Computed values

Crystal & Case & Theory & Remark & Energy relative to rutile [meV per formula unit] \\
\hline
α-PbO2-type TiO2 with 2 Mg for Ti and 2 O vacancies in 8 formula units & lowest in energy of the arrangements tried, cell shape and volume relaxed & DFT-PBEsol & the same calculation in r2SCAN+rVV10 missed its lab check; the rutile cell is probably only metastable; the α-PbO2-type cell is probably only metastable; the α-PbO2-type cell is partly reconstructed; these methods wrongly put other TiO2 phases below rutile; the α-PbO2-type cell's phonons weren't tested & -61.4 \\
α-PbO2-type TiO2 with 4 Al for Ti and 2 O vacancies in 12 formula units & one quasi-random cell, stress-free & r2SCAN+rVV10 & this method missed its lab check; the α-PbO2-type cell is partly reconstructed; these methods wrongly put other TiO2 phases below rutile; the α-PbO2-type cell's phonons weren't tested & -19.1 \\
α-PbO2-structured TiO2 with 1 Ba replacing Ti and 1 vacant O site for every 8 formula units & lowest in energy of the arrangements tried, cell shape and volume relaxed & r2SCAN+rVV10 & this method missed its lab check; the rutile cell is partly reconstructed; the α-PbO2-type cell is probably only metastable; the α-PbO2-type cell is partly reconstructed; these methods wrongly put other TiO2 phases below rutile; the α-PbO2-type cell's phonons weren't tested & -87.0 \\
baddeleyite-type TiO2 with 5 Hf for Ti in 8 formula units & single quasirandom configuration, fully relaxed at zero pressure & r2SCAN+rVV10 & not checked against measurements; these methods wrongly put other TiO2 phases below rutile; the baddeleyite-type cell's phonons weren't tested & -65.7 \\
α-PbO2-type TiO2 with 2 Bi for Ti and 1 O vacancy in 12 formula units & lowest arrangement found, stress-free & DFT-PBEsol & the same calculation in r2SCAN+rVV10 missed its lab check; the rutile cell is partly reconstructed; the rutile cell can't hold a distortion that may lower it; the α-PbO2-type cell is partly reconstructed; these methods wrongly put other TiO2 phases below rutile; the α-PbO2-type cell's phonons weren't tested & -98.4 \\
α-PbO2-type TiO2 with 2 Zn and 4 Ta both substituting for Ti per 12 formula units & lowest in energy of the arrangements tried, cell shape and volume relaxed & r2SCAN+rVV10 & this method missed its lab check; these methods wrongly put other TiO2 phases below rutile; the α-PbO2-type cell's phonons weren't tested & -24.3 \\
α-PbO2-type TiO2 with 1 Ga and 1 Sb both substituting for Ti per 8 formula units & lowest in energy of the arrangements tried, cell shape and volume relaxed & HSE06 on r2SCAN+rVV10 geometries & the same calculation in r2SCAN+rVV10 missed its lab check; these methods wrongly put other TiO2 phases below rutile; the α-PbO2-type cell's phonons weren't tested & 5.3 \\
α-PbO2-structured TiO2 with 2 La replacing Ti and 1 vacant O site for every 12 formula units & lowest in energy of the arrangements tried, cell shape and volume relaxed & r2SCAN+rVV10 & this method missed its lab check; the rutile cell is probably only metastable; the rutile cell is partly reconstructed; the rutile cell can't hold a distortion that may lower it; the α-PbO2-type cell is probably only metastable; the α-PbO2-type cell is partly reconstructed; these methods wrongly put other TiO2 phases below rutile; the α-PbO2-type cell's phonons weren't tested & -92.4 \\
brookite TiO2 with 2 Ca for Ti and 2 O vacancies in 8 formula units & lowest in energy of the arrangements tried, cell shape and volume relaxed & HSE06 on r2SCAN+rVV10 geometries & the same calculation in r2SCAN+rVV10 missed its lab check; the rutile cell is probably only metastable; the rutile cell is partly reconstructed; the brookite cell is probably only metastable; the brookite cell is partly reconstructed; these methods wrongly put other TiO2 phases below rutile; the brookite cell's phonons weren't tested & -138.4 \\
TiO2 (anatase, 8 f.u.) with Ti partially replaced by 1 Zn and 2 Ta & lowest in energy of the arrangements tried, cell shape and volume relaxed & DFT (LDA) & the same calculation in r2SCAN+rVV10 missed its lab check; these methods wrongly put other TiO2 phases below rutile & -0.1 \\
TiO2 (anatase, 8 f.u.) with Ti partially replaced by 1 Zn and 1 W & lowest in energy of the arrangements tried, cell shape and volume relaxed & HSE06 on r2SCAN+rVV10 geometries & the same calculation in r2SCAN+rVV10 missed its lab check; these methods wrongly put other TiO2 phases below rutile & -92.5 \\
anatase TiO2:Sn (7 Sn_Ti per 8 f.u.) & single quasirandom configuration, fully relaxed at zero pressure & DFT (LDA) & the same calculation in r2SCAN+rVV10 missed its lab check; these methods wrongly put other TiO2 phases below rutile & 221.9 \\
(Ta, N)-codoped TiO2 in the α-PbO2 structure (1 Ta_Ti + 1 N_O in 16 f.u.) & lowest in energy of the arrangements tried, cell shape and volume relaxed & DFT (LDA) & the same calculation in r2SCAN+rVV10 missed its lab check; these methods wrongly put other TiO2 phases below rutile; the α-PbO2-type cell's phonons weren't tested & -29.1 \\
brookite TiO2 with 3 Ti replaced by Zr in a cell of 8 formula units & single quasirandom configuration, fully relaxed at zero pressure & r2SCAN+rVV10 & this method missed its lab check; the brookite cell is partly reconstructed; these methods wrongly put other TiO2 phases below rutile; the brookite cell's phonons weren't tested & -37.9 \\
α-PbO2-type TiO2 with 1 Pb and 2 Ta both substituting for Ti per 8 formula units & lowest in energy of the arrangements tried, cell shape and volume relaxed & r2SCAN+rVV10 & this method missed its lab check; the α-PbO2-type cell is partly reconstructed; these methods wrongly put other TiO2 phases below rutile; the α-PbO2-type cell's phonons weren't tested & -127.0 \\
anatase TiO2 supercell of 8 formula units with 1 Al substituting for Ti and 1 F for O & lowest in energy of the arrangements tried, cell shape and volume relaxed & r2SCAN+rVV10 & this method missed its lab check; these methods wrongly put other TiO2 phases below rutile & 28.5 \\